First-principles data

AgPb2Mg2V3O12 (I41/acd) by r²SCAN+U => formation energy -2.24 eV per atom
Zn5Ga12O2N14 (Pnnm) by r2SCAN => formation energy -0.61 eV per atom
Nb6GaAs (Pm-3) by r²SCAN+rVV10 => formation energy -0.35 eV per atom
Heusler Cu2MnIn by r2SCAN => formation energy -0.06 eV per atom
IrV3O8 (Imm2) by r2SCAN => formation energy -2.19 eV per atom
TlPb2LaSnSe5 (R3m) by r2SCAN => formation energy -1.00 eV per atom
MgScAlTiO6 (R3) by r2SCAN => formation energy -3.38 eV per atom
Mg13Se7S6 (P63) by r2SCAN => formation energy -1.55 eV per atom